Within DFT (PBEsol), ScCdInO4 (R3m) (-3% biaxial strain in the (11-20) plane) is found to have a strain normal to the (11-20) plane of 4.048 %.

trigonal CaMg2PBi (P3m1, trigonal) (+2.4% biaxial strain parallel to (11-20)) was studied in DFT (PBEsol), where its strain normal to the (11-20) plane equals -1.615 %.

Within DFT (r2SCAN), hexagonal Nb5N6 (P6_3/mcm, hexagonal) (-1% biaxial strain parallel to (11-20)) is found to have a strain normal to the (11-20) plane of 0.677 %.

LiNiO6Cl (P312) (-1% biaxial strain in the (11-20) plane) was studied in DFT (PBE), where its strain normal to the (11-20) plane equals 0.376 %.

trigonal Zn3SSeTe (P3m1, trigonal) (-1.5% biaxial strain parallel to (11-20)) was studied in DFT (PBE), where its strain normal to the (11-20) plane equals 1.258 %.

Within DFT (PBEsol), trigonal GaSc2Y3N6 (P3m1, trigonal) (+1.6% biaxial strain parallel to (11-20)) is found to have a strain normal to the (11-20) plane of -1.081 %.

Within DFT (PBEsol), trigonal ordered Mg0.25Zn0.75O (P3m1, trigonal) (+0.5% biaxial strain parallel to (11-20)) is found to have a strain normal to the (11-20) plane of -0.544 %.

Ni5Te8 (P-3m1) (+1.6% biaxial strain in the (11-20) plane) was studied in DFT (PBE), where its strain normal to the (11-20) plane equals -1.169 %.

Ti2Nb3N5 (R-3m) (+1% biaxial strain in the (11-20) plane) was studied in DFT (PBE), where its strain normal to the (11-20) plane equals -0.777 %.

Within DFT (PBE), Ga2AlP3 (P3m1) (+1% biaxial strain in the (11-20) plane) is found to have a strain normal to the (11-20) plane of -0.510 %.

trigonal ordered In0.5Al0.5P0.5Sb0.5 (P3m1, trigonal) (-3% biaxial strain parallel to (11-20)) was studied in DFT (PBE), where its strain normal to the (11-20) plane equals 2.587 %.

InGa2Al2P5 (R3m) (+3% biaxial strain in the (11-20) plane) was studied in DFT (PBEsol), where its strain normal to the (11-20) plane equals -1.638 %.